Calculated properties

Task: estimate the r2SCAN result for Hf₂Cr₃Si [No. 194].
Answer: density 9.98 g/cm³, energy above competing phases 171 meV/atom, cohesive energy 4.87 eV/atom and states at Fermi level 0.81 per eV per atom

Task: estimate the r2SCAN result for Mo₃Mn₃B₈ [No. 25].
Answer: density 7.21 g/cm³, energy above competing phases 26 meV/atom, cohesive energy 5.88 eV/atom and states at Fermi level 0.34 per eV per atom

Q: What does r2SCAN give for HfPd₅ [No. 65]?
A: The density is 12.64 g/cm³, the energy above competing phases is -16 meV/atom, the cohesive energy is 5.12 eV/atom and the states at Fermi level is 0.29 per eV per atom.

Task: estimate the r2SCAN+U result for BaSrFe₄O₈ [No. 162].
Answer: density 4.59 g/cm³ and energy above competing phases -4 meV/atom

Q: What does r2SCAN give for PrPd₂Au₄ [No. 139]?
A: The density is 14.27 g/cm³, the energy above competing phases is 33 meV/atom and the states at Fermi level is 0.39 per eV per atom.

Q: What does r2SCAN give for Ag₂ZrTeO₆ [No. 148]?
A: The density is 7.18 g/cm³, the energy above competing phases is 3 meV/atom and the cohesive energy is 4.66 eV/atom.

Q: What does r2SCAN give for Zr₈C₄N₃ [No. 12]?
A: The density is 6.73 g/cm³, the energy above competing phases is 21 meV/atom, the cohesive energy is 7.41 eV/atom and the states at Fermi level is 0.24 per eV per atom.

Q: What does r2SCAN give for Sc₂SnTe₄ [No. 62]?
A: The density is 5.54 g/cm³, the energy above competing phases is 39 meV/atom and the cohesive energy is 3.98 eV/atom.

Task: estimate the r2SCAN+rVV10 result for NaSn₃Se₄ [No. 65].
Answer: density 5.66 g/cm³, energy above competing phases 37 meV/atom, cohesive energy 3.41 eV/atom and states at Fermi level 0.49 per eV per atom

Task: estimate the vdW-DF-cx result for calcium monocarbide [No. 12].
Answer: density 1.99 g/cm³, energy above competing phases 135 meV/atom and states at Fermi level 0.52 per eV per atom

Task: estimate the r2SCAN result for URuSb [P-62m].
Answer: density 12.08 g/cm³, energy above competing phases 36 meV/atom, cohesive energy 5.28 eV/atom and states at Fermi level 0.65 per eV per atom

Q: What does r2SCAN give for C [Fd-3m]?
A: The density is 3.54 g/cm³, the energy above competing phases is 113 meV/atom and the cohesive energy is 7.50 eV/atom.
In experiments on it, the density is 3.51 g/cm³ (cubic) and the cohesive energy is 7.36 eV per atom (diamond, bulk 3D crystal).

Task: estimate the r2SCAN+U result for Ga2UO6 [P-31m].
Answer: density 7.83 g/cm³ and energy above competing phases 37 meV/atom

Task: estimate the r2SCAN result for SrNi₂F₆ [No. 162].
Answer: density 4.26 g/cm³, energy above competing phases 15 meV/atom and cohesive energy 4.72 eV/atom

Q: What does r2SCAN give for CoZr2Se4 [C2/m]?
A: The density is 6.23 g/cm³, the energy above competing phases is 86 meV/atom, the cohesive energy is 5.01 eV/atom and the states at Fermi level is 0.36 per eV per atom.

Task: estimate the r2SCAN+rVV10 result for BaGa2SiSe6 [P1].
Answer: density 4.94 g/cm³, energy above competing phases -11 meV/atom and cohesive energy 3.99 eV/atom
In the lab, BaGa2SiSe6 (trigonal, R3) shows a density of 4.984 g/cm³ (calculated from X-ray cell).